Q: What does PBEsol give for tetragonal La4Y4Sc (I4/mmm)?
A: The lattice constant a is 10.63 Å, the lattice constant c is 5.069 Å, the density is 5.546 g/cm³, the mean distance to the nearest neighbour is 3.498 Å and the shortest distance between two atoms is 3.450 Å.

Q: What does r2SCAN give for CsSrN9 (C2/c)?
A: The lattice constant a is 9.161 Å, the lattice constant b is 10.19 Å and the lattice constant c is 9.040 Å.

Q: What does r2SCAN give for monoclinic CdZn7SeTe7 (Pm)?
A: The lattice constant a is 7.483 Å, the lattice constant b is 4.318 Å and the lattice constant c is 14.38 Å.

Task: estimate the HSE06 result for the point defect C_O (4-fold site) in orthorhombic perovskite YGaO3 (1 out of 24).
Answer: lattice constant a 5.550 Å, lattice constant b 7.586 Å, lattice constant c 5.269 Å, mean distance from the doped site to its 4 nearest neighbours 2.229 Å and change in volume per atom 1.378 %

Task: estimate the r2SCAN result for As substituting for N (site 1 of 2) in β-Cr2N (P-31m) (11.1% As).
Answer: lattice constant a 4.841 Å, lattice constant c 4.476 Å, mean distance from the doped site to its 6 nearest neighbours 2.296 Å and change in volume per atom 6.570 %

Task: estimate the r2SCAN result for hexagonal MnAuCu6 (P-6m2) (remark: not the ground state).
Answer: lattice constant a 5.257 Å and lattice constant c 4.258 Å

Q: What does r2SCAN give for Pt5Au4 (I4/mmm)?
A: The lattice constant a is 8.577 Å and the lattice constant c is 3.967 Å.

Q: What does r2SCAN give for rhombohedral BaAuGa2 (R-3m)?
A: The lattice constant a is 4.405 Å, the lattice constant c is 18.24 Å, the density is 7.699 g/cm³, the mean distance to the nearest neighbour is 2.844 Å and the shortest distance between two atoms is 2.651 Å.